Simulation summary

gas-phase dissociation Al(iPr)2 → Al(iPr) + iPr by ωB97M-V//ωB97X-D3(BJ) (remark: not checked against measurements) -> bond dissociation energy D_0 1.34 eV
gas-phase dissociation InMe(AsH3) → In(AsH3) + CH3 by ωB97M-V//ωB97X-D3(BJ) (remark: not checked against measurements) -> bond dissociation energy D_0 2.36 eV
the gas-phase dissociation (SiCl3)2O → SiCl3O + SiCl3, parent molecule: hexachlorodisiloxane by B2GP-PLYP-D3(BJ)//ωB97X-D3(BJ) (remark: not checked against measurements) -> bond dissociation energy D_0 5.97 eV
gas-phase dissociation Ta(NtBu)(NH2) → Ta(NtBu) + NH2 by B2GP-PLYP-D3(BJ)//ωB97X-D3(BJ) (remark: not checked against measurements; spin-contaminated) -> bond dissociation energy D_0 4.02 eV
gas-phase dissociation Mo(CO)4(PMe3) → Mo(CO)4 + PMe3 by r²SCAN-D4//ωB97X-D3(BJ) (remark: not checked against measurements) -> bond dissociation energy D_0 1.88 eV
gas-phase dissociation SiH3(OSiMe3) → SiH3 + OSiMe3 by r²SCAN-D4//ωB97X-D3(BJ) (remark: not checked against measurements) -> bond dissociation energy D_0 5.16 eV
the gas-phase dissociation GaH(NMe3) → GaH + NMe3 by PBE0-D3(BJ)//ωB97X-D3(BJ) (remark: not checked against measurements) -> bond dissociation energy D_0 0.61 eV
loss of OH from WO2(OH) to give WO2 in the gas phase by r²SCAN-D4//ωB97X-D3(BJ) (remark: not checked against measurements) -> bond dissociation energy D_0 5.34 eV
gas-phase dissociation InH2(NHMe) → InH2 + NHMe by PBE0-D3(BJ)//ωB97X-D3(BJ) (remark: not checked against measurements) -> bond dissociation energy D_0 2.82 eV
the gas-phase dissociation GaMe2(dmp) → GaMe2 + dmp, dmp: 3-dimethylaminopropyl by ωB97M-V//ωB97X-D3(BJ) (remark: not checked against measurements) -> bond dissociation energy D_0 3.84 eV
vapor-phase Y(NH2) splitting into one yttrium atom and NH2 by B2GP-PLYP-D3(BJ)//ωB97X-D3(BJ) (remark: not checked against measurements; an atom's spin-orbit lowering may be too small) -> bond dissociation energy D_0 4.32 eV
loss of CO from Co(CO)4 to give Co(CO)3 in the gas phase by r²SCAN-D4//ωB97X-D3(BJ) (remark: not checked against measurements) -> bond dissociation energy D_0 1.56 eV
the gas-phase dissociation GaMe2(SH) → GaMe(SH) + CH3 by CCSD(T)//ωB97X-D3(BJ) (remark: not checked against measurements) -> bond dissociation energy D_0 3.22 eV
the gas-phase dissociation Nb(NEt2) → Nb + NEt2 by CCSD(T)//ωB97X-D3(BJ) (remark: not checked against measurements) -> bond dissociation energy D_0 3.55 eV
gas-phase dissociation borazine → H5B3N3 (SMILES [B]1NBNBN1) + H by ωB97M-V//ωB97X-D3(BJ) (remark: not checked against measurements) -> bond dissociation energy D_0 4.66 eV
gas-phase dissociation BMe2(StBu) → BMe(StBu) + CH3 by B2GP-PLYP-D3(BJ)//ωB97X-D3(BJ) (remark: not checked against measurements) -> bond dissociation energy D_0 4.09 eV
gas-phase dissociation Hf(NMe2)3(OEt) → Hf(NMe2)3 + OEt by PBE0-D3(BJ)//ωB97X-D3(BJ) (remark: not checked against measurements; a structure keeps a stray imaginary mode) -> bond dissociation energy D_0 5.04 eV
gas-phase dissociation AlH3(NMe3) → AlH3 + NMe3 by ωB97M-V//ωB97X-D3(BJ) (remark: not checked against measurements) -> bond dissociation energy D_0 1.36 eV
gas-phase dissociation AlMe2(OtBu) → AlMe2 + OtBu by B2GP-PLYP-D3(BJ)//ωB97X-D3(BJ) (remark: not checked against measurements) -> bond dissociation energy D_0 5.13 eV
splitting of SnBr(g) into atomic tin and atomic bromine by r²SCAN-D4//ωB97X-D3(BJ) (remark: not checked against measurements; an atom's spin-orbit lowering may be too small) -> bond dissociation energy D_0 3.48 eV
gas-phase dissociation AlCpCl2 → AlCpCl + Cl by ωB97M-V//ωB97X-D3(BJ) (remark: not checked against measurements) -> bond dissociation energy D_0 4.91 eV
the gas-phase dissociation CH3CF2 → CH3CF + F, parent molecule: 1,1-difluoroethyl radical by PBE0-D3(BJ)//ωB97X-D3(BJ) (remark: not checked against measurements) -> bond dissociation energy D_0 4.86 eV
gas-phase dissociation HfMe → Hf + CH3 by CCSD(T)//ωB97X-D3(BJ) (remark: not checked against measurements; an atom's spin-orbit lowering may be too small) -> bond dissociation energy D_0 2.97 eV
the gas-phase dissociation TaCl5(SMe2) → TaCl5 + Me2S by PBE0-D3(BJ)//ωB97X-D3(BJ) (remark: not checked against measurements) -> bond dissociation energy D_0 0.98 eV